First-principles data

r2SCAN gives Au1 Ga1 Mg1 (P-62m) a plasma frequency of 5.80 eV, a square root of the mean-square Fermi velocity of 9.23 ×10⁵ m/s, a ρλ of 14.5 ×10⁻¹⁶ Ω m², a lowest plasma frequency ωp of 5.53 eV, a highest plasma frequency ωp in any direction of 6.31 eV and a resistivity–mean free path product along the best axis of 12.3 ×10⁻¹⁶ Ω m².
r2SCAN gives Al2 Nb1 Zn1 (I-4m2) an E_form of -0.31 eV/atom.